First-principles data

Calculations on Li interstitial at the (111) CTB in boron monophosphide (space group #216) (rotation twin, charge state +1, relative to its most stable bulk site on the lower-energy side of the polar boundary) with r²SCAN (VASP) (remark: not checked against measurements; uncertain by about 0.005 eV from the potential step across the fault) yield a site energy (4.9 Å from the fault's middle towards the anion face, beside 4 P) of 0.853 eV and a site energy (7.5 Å from the fault's middle towards the anion face, beside 4 P) of 0.854 eV. Calculations on the etch step (*Si)2SiBr2 + Br(g) → (*Si)SiBr3 + *Si• (Br• breaking the Si-Si back bond; once the site has reacted with 1 HBr) on Si(100)-(2×1):H with one H on each dimer atom (1.18 nm² surface cell) with r²SCAN+rVV10 (remark: the path was followed in a higher electronic state; without the halogen atom's spin-orbit coupling) yield a zero-point correction to the reaction energy (from the separated reactants to the product) of 0.01 eV. Calculations on the recoil ejection of Hf from the surface of monoclinic-phase HfO$_{2}$ ($\bar{1}$11), bare prior to replacing O with 2 Cl (3.1 per square nanometre) (kick along the outward normal to the Hf atom, which has 5 Hf-O and 1 Hf-Cl bonds to the surface and lies 2.63 Å below the highest atom, 1.31 nm² cell at 0 K, one trajectory after a recoil of 22.56 eV, the departing fragment being the kicked atoms with any ligands that hung on them, less any that have broken away) with r²SCAN molecular dynamics (remark: may be off, as the trajectory didn't conserve energy well) yield a force pulling the departing fragment back (at 109.86 fs) of 2.77 eV/Å, a force pulling the departing fragment back (at 137.34 fs) of 4.16 eV/Å, a force pulling the departing fragment back (at 183.61 fs) of 0.38 eV/Å, a force pulling the departing fragment back (at 259.21 fs) of -3.25 eV/Å, a force pulling the departing fragment back (at 321.28 fs) of 1.86 eV/Å and a force pulling the departing fragment back (at 391.73 fs) of 0.40 eV/Å. With PBEsol (partly with r²SCAN force constants) + T-matrix and Boltzmann transport, we obtain for a substitutional carbon impurity at the oxygen site (CO) in α-gallium sesquioxide (space group #167) (charge state -1, 1 unpaired electron, free-carrier scattering neglected, defect concentration 1 × 10²⁰ cm⁻³) (remark: the same calculation in r2SCAN missed its lab check on dopants that give free carriers; the defect's scattering is probably a little low; leaves out scattering by the defect's spin or reorientation; the change in the bonds probably reaches beyond the atoms calculated) a lattice thermal conductivity at 300 K (perpendicular to c) of 14.3 W/(m K) and a lattice thermal conductivity at 300 K (along c) of 14.7 W/(m K). With HSE06-D3(BJ)//r²SCAN+rVV10 with a ωB97M-V cluster correction, we obtain for the etch step (*N)3SiF + HCl(g) → (*N)2SiClF + *NH (HCl breaking the Si-N back bond) on amorphous Si3N4 with 4.3 NH2 and 4.3 NH per nm² (at the Si that starts bonded to F at 1.61, N at 1.74, N at 1.74 and N at 1.75 Å, whose 1.74 Å bond breaks, 1.16 nm² cell) (remark: not checked against measurements; a proton is already shared or passed in the adsorbed state; one patch of a glass that a learned potential made; one site of one small amorphous model; the surface is metastable, as it has a lower form) an adsorption energy before reaction (negative if bound) of -0.99 eV. With PBEsol on HSE06 geometries, we obtain for a substitutional zinc impurity at the silicon site (ZnSi) in zincblende Si$_{0.5}$Ge$_{0.5}$ (an ordered alloy, charge 0, spin 1, about C3v symmetry, nucleus: Si with 4 Ge at 2.40 to 2.41 Å, 2.4 Å from the atom with the most spin, mean of 6 alike) (remark: probably depends on the cell's size; the isotropic part lacks core polarization) an isotropic ²⁹Si hyperfine coupling a of -2.00 MHz and an axial ²⁹Si hyperfine coupling b (A∥ = a + 2b) of -1.53 MHz. Calculations on the gas-phase dissociative ionization e⁻ + Hf(allyl)(NMe2)3 → Hf(allyl)(NMe2)2 + NMe2⁺ (rearranged) + 2 e⁻ with ωB97M-V//ωB97X-D3(BJ) (remark: not checked against measurements) yield a thermochemical threshold energy at 0 K of 9.35 eV. Calculations on an O atom (bonded to 2 In, 1 Ga and 1 Zn; 3.30 Å from the defect) at interstitial H (charge -1; as H on metal; nearest metals In at 1.8 Å, In at 2.2 Å, In at 2.8 Å, Ga at 3.6 Å and In at 3.6 Å) in amorphous In-Ga-Zn-O (In:Ga:Zn = 3:1:1) with r2SCAN meta-GGA (remark: not checked against measurements; a learned potential made the glass; the structure isn't a minimum in HSE06; usually not the lowest form at this charge; includes a lasting rearrangement of the glass; without the cell's charged background, about 0.2 eV higher per unit of positive charge; with the core hole its sign may differ) yield an initial-state O 1s binding-energy shift (relative to its element's mean in the defect-free film) of 0.23 eV and an initial-state O 1s binding-energy shift (relative to the same atom without the defect) of 0.18 eV. Calculations on anatase TiO2 (I41/amd) with Cl on 1.56% of the O sites (9.1×10²⁰ cm⁻³) (periodic array of neutral dopants, at the undoped r2SCAN lattice, site symmetry m, no spin-orbit coupling) with LAK on r²SCAN geometries (remark: not checked against measurements; another form is close in energy, and other methods may prefer it) yield a Fermi level above the conduction band edge of 0.290 eV. Calculations on I* on Al-terminated NiAl(100) (* = surface-bound atom) with optB88-vdW//rev-vdW-DF2 (remark: the same calculation in rev-vdW-DF2 missed its lab check on binding energies) yield a harmonic free energy of adsorption at 10 Pa (200 °C) of -2.36 eV, a harmonic free energy of adsorption at 10 Pa (300 °C) of -2.16 eV and a harmonic free energy of adsorption at 10 Pa (400 °C) of -1.96 eV. Calculations on one impact of a neutral 25 eV Ar atom on bare TiN(100) (incident along the normal, on a line that passes 1.08 Å from N at the top and 1.12 Å from Ti 0.2 Å below the top, slab at 0 K) with r²SCAN molecular dynamics (remark: not checked against measurements; one trajectory, not a mean) yield a number of the slab's bonds left broken of 0.00. Calculations on H$_{2}$* → 2 H* on the (110) facet of IrAl, Al/Ir-terminated and precovered with 4.9 I per nm² (surface cell area 1.02 nm²) with harmonic transition-state theory on RPBE//rev-vdW-DF2 (remark: it may split as it lands) yield a log10 of the forward rate constant in s⁻¹ (200 °C) of -2.6, a log10 of the forward rate constant in s⁻¹ (300 °C) of -0.4 and a log10 of the forward rate constant in s⁻¹ (400 °C) of 1.2. With HSE06 hybrid DFT, we obtain for molybdenum in an interstitial position (Mo$_{\mathrm{i}}$) in α-aluminum(III) oxide (total magnetic moment 2 μB for q = +4 and 3 μB for q = +3) (remark: the same atoms are lower as another defect; an unsure charge correction; such energies were too low in their lab check) a vertical emission energy if radiative (electron capture at charge +4) of 5.50 eV, a vertical photoionization energy (electron release from charge +3) of 7.78 eV, a vertical emission energy if radiative (hole capture at charge +3) of 0.33 eV and a vertical photoionization energy (hole release from charge +4) of 2.61 eV. Calculations on molybdenum diffusion via vacancies in ScAl (space group #221) (Mo on an Sc site next to an Sc vacancy, the lowest-energy complex having Mo shifted to Al's site, μ limits set by elemental references or spontaneous vacancies, other phases excluded) with RPBE on r²SCAN geometries (remark: the same calculation in r2SCAN missed its lab check; the whole cell distorts, so it may depend on the cell's size; diffusion in real samples may be far faster) yield an activation energy of diffusion with equilibrium vacancies (Sc-rich) of 2.21 eV and an activation energy of diffusion with equilibrium vacancies (Al-rich) of 1.34 eV. Calculations on a substitutional scandium impurity at the aluminum site (ScAl) in ordered Ga$_{0.125}$Al$_{0.875}$N (space group #8) (alloy with ordered site occupancy, 2a crystallographic site with 4 adjacent nitrogen atoms, 1.90 Å away on average) with DD-RSH-CAM yield a distance from the Sc atom to its nearest neighbour, N (charge +1) of 2.01 Å, a displacement of the Sc atom from the lattice site (charge +1) of 0.09 Å, a distance from the Sc atom to its nearest neighbour, N (charge 0) of 2.03 Å and a displacement of the Sc atom from the lattice site (charge 0) of 0.05 Å. With r2SCAN meta-GGA, we obtain for osmium diffusion via vacancies in niobium diboride (space group #191) (substituting for Nb, as a complex with a vacant Nb site) a Bader charge of Os (at the transition state) of -0.26 e, a magnetic moment of Os (at the transition state) of 0 μB, a relaxation volume (at the transition state) of 3.0 Å³, a shortest Os-B distance (at the transition state) of 2.13 Å and a shortest Os-Nb distance (at the transition state) of 2.63 Å. With r2SCAN meta-GGA, we obtain for diffusion of the interstitial H in bulk fluorite CoSi2 (remark: not checked against measurements) a migration barrier of 0.20 eV. Calculations on hafnium disilicide (space group #63) (C49 structure, axes c < a < b, in tension along [010], other stresses relaxed) with r2SCAN meta-GGA yield a strain energy (at 1% tensile strain) of 0.8 meV/atom, a strain energy (at 2.5% tensile strain) of 4.9 meV/atom, a strain energy (at 5% tensile strain) of 18.8 meV/atom, a strain energy (at 7.5% tensile strain) of 40.5 meV/atom, a strain energy (at 10% tensile strain) of 68.9 meV/atom and a strain energy (at 12.5% tensile strain) of 103.0 meV/atom. Calculations on Cl bound to the Ti vacancy in titanium(IV) carbide (space group #225) with RPBE on rescaled r²SCAN geometries (remark: not checked against measurements; the lowest interstitial has a host atom off its site, which may take a high barrier to reach; the lone vacancy reconstructs, with host C displaced off the lattice sites) yield a log10 of the vacancies per host atom needed to trap half of the Cl (100 °C) of -48.1, a log10 of the vacancies per host atom needed to trap half of the Cl (400 °C) of -26.2 and a log10 of the vacancies per host atom needed to trap half of the Cl (800 °C) of -16.0. Calculations on the reaction O-Si(NMe2)3* + NH3 → O-Si(NH2)(NMe2)2* + HNMe2 (co-reactant's ligand exchange; following O-H* + Si(NMe2)4 → O-Si(NMe2)3* + HNMe2; the grafted Si is bonded to one O of the surface) on α-cristobalite SiO2(101) with 4.9 single silanols per nm² (1.63 nm² cell) with r²SCAN+rVV10 (remark: this method missed its lab check on barriers; a higher saddle may lie on the way) yield an activation barrier (from the adsorbed state) of 1.41 eV, a transition-state energy (relative to the separated reactants) of 0.72 eV and a reverse barrier (from the adsorbed products) of 1.33 eV. Calculations on a Ga atom (neighbours O at 1.93, 1.93, 1.95, 1.97 and 2.25 Å; H at 1.89 Å; nearest metal Ga at 2.97 Å; 1.89 Å from the defect) at interstitial H (charge -1; as H on metal; nearest metals Ga at 1.9 Å, In at 1.9 Å, Ga at 3.0 Å, Ga at 3.2 Å and Ga at 3.5 Å) in amorphous In-Ga oxide (In:Ga = 1:5) with HSE06 on r²SCAN geometries (remark: such values missed their lab check; a learned potential made the glass; usually not the lowest form at this charge) yield a quadrupole coupling C_Q of ⁷¹Ga of -11.1 MHz and a field-gradient asymmetry η of 0.12. With HSE06 hybrid DFT, we obtain for a substitutional aluminum impurity at the gallium site neighboring a substitutional beryllium impurity at the gallium site (AlGa–BeGa) in gallium mononitride (charge 0, spin 1/2, about Cs symmetry, nucleus: N with 4 Ga at 1.95 Å, 2.99 Å from the atom with the most spin, mean of 2 alike) a principal ¹⁴N hyperfine value (smallest in size) of 1.31 MHz, a principal ¹⁴N hyperfine value (middle in size) of 1.34 MHz, a principal ¹⁴N hyperfine value (largest in size) of 8.60 MHz and a core-polarization part of the isotropic ¹⁴N hyperfine coupling of -2.33 MHz. With HSE06 on r²SCAN geometries, we obtain for a hydroxyl's H at interstitial H (charge -1; with two electrons trapped on metals) in amorphous In-Ga-Zn-O (In:Ga:Zn = 2:1:1) (remark: such values missed their lab check, which had only other elements; a learned potential made the glass; most sites may ionize in a larger cell; some sites aren't minima in HSE06; most sites include a lasting rearrangement of the glass; most sites are probably less stable than at charge +1) a size of the quadrupole coupling C_Q of ²H (mean over 33 sites) of 0.240 MHz, a size of the quadrupole coupling C_Q of ²H (lowest of 33 sites) of 0.095 MHz, a size of the quadrupole coupling C_Q of ²H (highest of 33 sites) of 0.301 MHz, a scatter (1σ) of the size of the quadrupole coupling C_Q of ²H (over 33 sites) of 0.049 MHz and a size of the quadrupole coupling C_Q of ²H (mean over the 6 sites where its O is bonded to 2 In and 1 Zn) of 0.255 MHz. Calculations on (Mg, W) co-doped rutile TiO$_{2}$ with 1 Mg and 1 W on Ti sites in 16 formula units (most stable configuration found, relaxed to zero stress, Fmm2 symmetry) with r²SCAN+rVV10 (remark: not checked against measurements) yield a share of O in the valence band edge of 0.97, a share of Ti in the conduction band edge of 0.95 and a share of O in the conduction band edge of 0.05.